First-principles data

* Ir(111)-(2×2)-O (θ = 1/4, fcc sites), surface Ir atom (bonded to 9 Ir, and to Br of the adsorbate; 1.2 Å below the adsorbate-free surface's top heavy atom; one of 4 alike) beside reacted SiBr4 (split into Br2Si (on Ir and O) and 2 × Br (on Ir)), coverage 0.98 per nm²: PBEsol ΔSCF on r2SCAN+rVV10 geometries (remark: its lab check passed, but had no case like this; other products may be lower) core-level Ir 4f7/2 binding energy (from the Fermi level, calibrated to one measured line) 60.35 eV, core-level Ir 4f7/2 binding-energy shift (relative to the substrate's own line) -0.46 eV
* α-cristobalite SiO2(101) with 4.9 single silanols per nm², C atom (in C12H14Y; bonded to 3 H and C; one of 2 alike) of the adsorbed product of the step O-H* + Y(MeCp)3 → O-Y(MeCp)2* + MeCpH, coverage 0.61 per nm²: HSE06 ΔSCF on r2SCAN+rVV10 geometries (remark: its lab check passed, but had no case like this; the product may have lower forms) core-level C 1s binding energy (from the vacuum level of the adsorbate-free surface, calibrated to one measured line) 290.04 eV
* Ru(0001) fully covered with fcc-site H, C atom (in a molecule with no bond to the surface; bonded to N and 2 C; C-N 1.36 Å, C-C 1.40 to 1.41 Å) of intact adsorbed benzotriazole, coverage 0.99 per nm²: RPBE ΔSCF on r2SCAN+rVV10 geometries (remark: not checked against measurements; a charge-transfer final state, so the main line may lie higher) core-level C 1s binding-energy shift (relative to C bonded to N and 2 C in gaseous benzotriazole, 1.36, 1.39 and 1.41 Å from its heavy neighbours, after adding the adsorbate-free surface's work function) -1.26 eV
* amorphous In-Zn oxide (In:Zn = 1:2), O atom (bonded to 3 In and 1 Zn; 3.28 Å from the defect) at an O vacancy (charge 0; the missing O was bonded to 3 Zn; nearest metals Zn at 1.5 Å, Zn at 1.7 Å, Zn at 1.7 Å, Zn at 2.9 Å and Zn at 3.2 Å): r2SCAN (remark: not checked against measurements; a learned potential made the glass; with the core hole its sign may differ) initial-state O 1s binding-energy shift (relative to its element's mean in the defect-free film) -0.41 eV, initial-state O 1s binding-energy shift (relative to the same atom without the defect) 0.01 eV
* fourth transition state in the aqueous cleavage of the Si-H bond of SiH2(NH2)-H (a cluster model of hydrogen-rich nitride or polysilazane) by F⁻, 3 further explicit waters, etchant at 1 mol/L, associative path; at this point: Si-H breaks: B3LYP-D4/C-PCM Si-H distance (bond to the leaving group) 2.314 Å, magnitude of the imaginary frequency 390 cm-1
* trisilylamine adsorbed on bare monoclinic HfO2(001), coverage 0.95 per nm², intact: r2SCAN+rVV10 (remark: the surface is metastable, as it has a lower form; at best metastable, as a reacted form is lower in r2SCAN+rVV10; a bond of the surface opens) deformation energy of the surface 1.35 eV, deformation energy of the adsorbate 2.43 eV, interaction energy of the deformed adsorbate and surface -5.83 eV, nonlocal dispersion term of the adsorption energy -0.45 eV
* H-passivated Si<sub>0.5</sub>Ge<sub>0.5</sub>(100)-2×1 surface with one H atom per dimer atom, band of the Mo-Si stretch of Si bonded to two Ge, Mo and Si (mixed with the motion of the slab's own bonds; one mode per cell) at the reacting site after the step Si-H* + MoO2Cl2 → Si-MoO2Cl* + HCl, 1.2 nm² cell: r2SCAN+rVV10 (remark: not checked against measurements; one random arrangement of the alloy; the product may have lower forms; less sure, as it couples to atoms that were held) infrared intensity (per cell, field normal to the surface) 0.4 km/mol
* amorphous In-Ga-Zn-O (In:Ga:Zn = 1:4:1), Ga atom (bonded to 4 O at 1.85 to 1.87 Å), defect-free, quenched sample 5: LAK on r2SCAN geometries (remark: such values missed their lab check; a learned potential made the glass) quadrupole coupling C_Q of ⁷¹Ga 21.5 MHz
* non-crystalline Ga-Zn oxide of metal composition Ga:Zn = 1:1, Zn atom (with a share of the trapped electrons; neighbours O at 1.95, 2.04 and 2.34 Å; nearest metal Ga at 2.41 Å; 2.73 Å from the defect) at interstitial H (charge -1; as a hydroxyl; nearest metals Zn at 2.2 Å, Ga at 2.5 Å, Zn at 2.5 Å, Zn at 2.7 Å and Ga at 3.0 Å): HSE06 on r2SCAN geometries (remark: such values missed their lab check; a learned potential made the glass; metals trap two of the electrons; the sign means little, as η is near 1) quadrupole coupling C_Q of ⁶⁷Zn 27.5 MHz, field-gradient asymmetry η 0.98
* HfSiO4 (I41/amd), K on Si's site: DD-RSH-CAM highest stable charge 3 e, lowest stable charge -3 e
* aqueous reaction Si(OH)2(OSiH3)(C(CH3)3) + H3PO4 → Si(OH)2(C(CH3)3)(OP(O)(OH)2) + SiH3(OH), undissociated molecules at 1 mol/L in pure water, no explicit solvent: ωB97M-V/SMD//B3LYP-D4 (remark: checked against only a few measurements) Gibbs energy of reaction at 25 °C 7.8 kJ/mol, electronic energy of reaction 1.2 kJ/mol
* F out-diffusion at Al-terminated Al<sub>3</sub>Ti(110), 1.4 F atoms/nm², from its most stable site 2.15 to 5 Å deep to that up to 2.15 Å deep: rev-vdW-DF2 (remark: not checked against measurements) overall barrier (without zero-point energy) 0.02 eV, zero-point correction to the barrier -0.02 eV, rate prefactor (300 °C) 4.9e+12 s⁻¹